Calculated properties

- NbMoN2 (P-6m2): PET-OMat-S (machine-learned potential) (remark: without LO-TO splitting) ω_max(Γ) 565 cm⁻¹
- CSi3 (P-4m2): GGA-PBEsol unit-cell edge length a 3.411 Å, c-axis lattice parameter 5.011 Å
- inverse perovskite Ba3PbO: PBE+D3(BJ) E_form -1.45 eV per atom
- Ga2PSb (R3m), neutral P-on-Ga antisite (next to 1 P and 3 Sb), 28-atom cell, from the pure elements: GGA-PBE E_form 1.65 eV
- Fe, thin (001)-oriented layer, ca. 7 Å thick, outermost iron exchanged for manganese: RPBE DOS within ~0.2 eV of E_F 1.123 states/eV per atom, spin polarisation in the vicinity of the Fermi level 26.92 %, largest on-site spin moment 3.549 μ_B
- L12 MnNi3 (Pm-3m): GGA-PBEsol unit-cell edge length a 3.505 Å, density ρ 8.911 g/cc, average nearest-neighbor distance ⟨d_NN⟩ 2.478 Å, smallest interatomic separation 2.478 Å [observed: a = 3.58 Å (cP4)]
- rhombohedral Ca3La3CdPb (#166): r²SCAN E_form -0.27 eV per atom
- orthorhombic TiNbGa2(110) surface (#47), 4.5 Å thick film: LDA electron work function 5.10 eV
- monoclinic BiSbS3 (#11), nanosheet, 1 layer thick: PBE+D3(BJ) cleavage energy E_cl 0.34 J m⁻²
- eta-AuSn4 (Ccce): optB88-vdW DOS within ~0.2 eV of E_F 0.444 states/eV per atom
- orthorhombic AlInGa2N2As2 (#25): SCAN DOS within ~0.4 eV of E_F 0.117 states/eV per atom
- Zr2InC MAX phase(11-20) surface, 8.3 Å thick film: GGA-PBEsol DOS within ~0.2 eV of E_F 0.801 states/eV per atom
- monoclinic HfTe3 (#11), nanosheet, 3 ML: GGA-PBEsol electron work function 4.72 eV
- InGaAl4As6 (P2), Sb substituting for As (next to 4 Al), 1 in 12: SevenNet-0 (machine-learned potential) ΔE_sub 0.67 eV
- monoclinic SnSi4C3Ge2 (#8): GGA-PBEsol unit-cell edge length a 5.989 Å, cell length b 3.458 Å, c-axis lattice parameter 14.87 Å
- tetragonal YFe2Si2(100) surface (#139), 9.8 Å thick film: GGA-PBE (remark: doubtful: it includes the strain energy of another functional's geometry) γ_surf 2.36 J m⁻²
- zinc-blende GaAs(110) surface, 8.0 Å thick film: GGA-PBE computed smallest valence-to-conduction band gap at the same k-point 1.252 eV [observed: bulk GaAs (zincblende, F-43m): band gap 1.42 eV (298 K)]
- hexagonal Zr3C2N(10-10) surface (#182), 4.9 Å thick film: r2SCAN+SOC (remark: doubtful: it includes the strain energy of another functional's geometry) γ_surf 2.89 J m⁻²
- Li2HfO3 (C2/c), (010) surface, 4.5 Å film: HSE06@PBE electron affinity (EA) 2.31 eV
- CaZnF4 (I41/a), neutral Zn vacancy, 24-atom cell: GGA-PBE total magnetic moment per cell 2 μ_B, largest on-site spin moment 0.183 μ_B
- Ga2Al2SbAs3 (Fmm2): GGA-PBE E_form -0.33 eV per atom
- orthorhombic Ta2NbGe6(001) surface (#21), 6.8 Å thick film: r²SCAN electron work function 4.42 eV
- rutile SnO2 (P42/mnm), neutral Li interstitial, 24-atom cell: r²SCAN computed widest band gap in the vicinity of the Fermi level 1.741 eV, computed energy of the lowest unoccupied state relative to the highest occupied state 0.000 eV [observed: undoped SnO2 (rutile, P42/mnm): band gap 3.7 eV (0 K)]
- trigonal Te, I at a substitutional site (ITe), 1 of 27 replaced: r2SCAN+D3(BJ) (remark: doubtful: it includes the strain energy of another functional's geometry) ΔE_sub 0.36 eV
- monoclinic Cu2SnS3(010) surface (#9), 11.4 Å thick film: HSE computed smallest valence-to-conduction band gap at the same k-point 0.972 eV
- trigonal SnSi2Ge3(11-20) surface (#156), 8.1 Å slab, dangling bonds saturated with H: LDA electron affinity (EA) 3.23 eV
- MgTiAgTl, thin (110)-oriented layer, ca. 10 Å thick, outermost thallium exchanged for lead: optB88-vdW computed electronic band gap 0.00 eV
- CdSnPSb (R3m), S substituting for P, 1 in 7: GGA-PBEsol (remark: doubtful) ΔE_sub -0.89 eV
- monoclinic Ga4AlAs4Sb(010) surface (#8), 8.2 Å thick film: r²SCAN (remark: doubtful: it includes the strain energy of another functional's geometry) γ_surf 0.69 J m⁻²
- monoclinic Sb3GaSeS3Te2 (#8): r2SCAN+D3(BJ) harmonic mean of the directional hole effective masses 0.576 m₀, mixing energy relative to Sb3GaSe4Te2 and Sb3GaS4Te2 in the Cm structure 13.28 meV atom⁻¹
- rhombohedral In3Ga3PAs5 (#146): GGA-PBEsol computed energy of the lowest unoccupied state relative to the highest occupied state 0.000 eV
- hexagonal La2Ni8AlGa (#187): GGA-PBEsol computed electronic band gap 0.00 eV